First-principles data

Crystal  System  Method  Remark  ⁶⁷Zn NQCC (C_Q) [MHz]
underdense amorphous InGaZnO4 of density 4.75 g/cm³  Zn atom (bonded to 4 O at 1.93 to 1.99 Å), quenched sample no. 4, free of defects  HSE06 on r2SCAN geometries  such values missed their lab check; a learned potential made the glass  -12.9